Calculated properties

Calculations on K4ZnBi2 (R-3m) with r2SCAN+rVV10 yield a net moment of 0.00 μB per atom.

With r2SCAN, we obtain for Pt₃Sb (I4/mmm, no. 139) a net moment of 0.00 μB per atom.

With optB86b-vdW, we obtain for CHAsO (Cmc21) a net moment of 0.00 μB per atom.

With r2SCAN, we obtain for AlTiOs₂ (Fm-3m, no. 225) a net moment of 0.00 μB per atom.

With r2SCAN, we obtain for Y3InH4 (P4/mmm) a net moment of 0.00 μB per atom.

Calculations on AuRb₂ (Fm-3m, no. 225) with r2SCAN yield a net moment of 0.26 μB per atom.

Calculations on Na2TlBi (Fm-3m) with r2SCAN+rVV10 yield a net moment of 0.00 μB per atom.

With r2SCAN+rVV10, we obtain for Nb₂NaO₄Br₃ (Cmm2, no. 35) a net moment of 0.00 μB per atom.